Simulation summary

At the DFT (PBEsol) level, orthorhombic NiPtCuAl$_{3}$ (#25) shows a density of states N(E) averaged over approximately E$_{F}$ ± 0.2 eV of 0.432 states/eV per atom. At the HSE06+BSE level, cubic KNbO$_{3}$ (#221) (at 16 GPa) shows a n(589 nm) with excitonic effects of 2.529. In experiments on KNbO3 (Amm2) at ambient pressure, the refractive index is 2.3. At the revTPSS level, Ta2V2C3 (R3m) (remark: doubtful: it includes the strain energy of another functional's geometry) shows an E$_{form}$ of -0.56 eV per atom. According to SCAN, orthorhombic HfTa$_{2}$VO$_{8}$ (#21) has a magnetic moment of 0.23 μB/atom.